Compound	Space group	Case	Theory	Remark	Result
4H-carborundum	-	C_i-N_i, 4H polytype, charge +1, Cs symmetry, atom: the defect's C, with 2 C and 1 Si as neighbours	DFT (r2SCAN)	-	Einstein frequency along the stiffest axis (all other atoms fixed) 1354 cm^-1; second-highest vibrational wavenumber from the single-atom partial Hessian (all other atoms frozen) 1081 cm^-1; ν̃_E (softest axis, all other atoms fixed) 496 cm^-1
diamond cubic Si	Fd-3m	Mg on Si's site, charge -2, Td symmetry, atom: the defect's Mg, with 4 Si as neighbours	PBEsol at r2SCAN's lattice	-	highest single-atom vibrational wavenumber in a 64-site cell with one k-point and all other atoms frozen 317 cm^-1
low quartz (silicon(IV) oxide)	-	B_Si-Mg_Si, charge -1, C1 symmetry, atom: the defect's B, with 3 O as neighbours	DFT (r2SCAN)	-	Einstein frequency along the stiffest axis (all other atoms fixed) 1154 cm^-1; second-highest vibrational wavenumber from the single-atom partial Hessian (all other atoms frozen) 1124 cm^-1; ν̃_E (softest axis, all other atoms fixed) 592 cm^-1
β-trisilicon tetranitride	-	Al_Si-C_Si, charge -1, Cs symmetry, atom: the defect's C, with 4 N as neighbours	DFT (r2SCAN)	-	Einstein frequency along the stiffest axis (all other atoms fixed) 824 cm^-1; second-highest vibrational wavenumber from the single-atom partial Hessian (all other atoms frozen) 751 cm^-1; ν̃_E (softest axis, all other atoms fixed) 709 cm^-1
HfZrO4	Pc	F on O's site next to interstitial H, polar orthorhombic phase, Hf and Zr in alternate (001) planes, charge 0, at a 3-fold site of O, C1 symmetry, atom: the defect's H, with 1 Hf, 1 F, 1 Zr and 4 O as neighbours	DFT (r2SCAN)	-	Einstein frequency along the stiffest axis (all other atoms fixed) 1547 cm^-1; second-highest vibrational wavenumber from the single-atom partial Hessian (all other atoms frozen) 1192 cm^-1; ν̃_E (softest axis, all other atoms fixed) 1018 cm^-1
corundum (aluminum(III) oxide)	-	F_O-N_O, charge 0, C1 symmetry, atom: the defect's N, with 4 Al as neighbours	DFT (r2SCAN)	-	Einstein frequency along the stiffest axis (all other atoms fixed) 851 cm^-1; second-highest vibrational wavenumber from the single-atom partial Hessian (all other atoms frozen) 740 cm^-1; ν̃_E (softest axis, all other atoms fixed) 585 cm^-1
wurtzite GaN	P63mc	Al on Ga's site next to interstitial F, charge +1, Cs symmetry, atom: the defect's F, with 1 N and 1 Al as neighbours	DFT (r2SCAN)	-	Einstein frequency along the stiffest axis (all other atoms fixed) 619 cm^-1; second-highest vibrational wavenumber from the single-atom partial Hessian (all other atoms frozen) 256 cm^-1; ν̃_E (softest axis, all other atoms fixed) 120 cm^-1
hafnium(IV) oxide	Pca21	V_O-H_i, charge +1, at a 3-fold site of O, C1 symmetry, atom: the defect's H, with 3 Hf and 2 O as neighbours	DFT (r2SCAN)	the H fills the vacancy	Einstein frequency along the stiffest axis (all other atoms fixed) 1298 cm^-1; second-highest vibrational wavenumber from the single-atom partial Hessian (all other atoms frozen) 959 cm^-1; ν̃_E (softest axis, all other atoms fixed) 794 cm^-1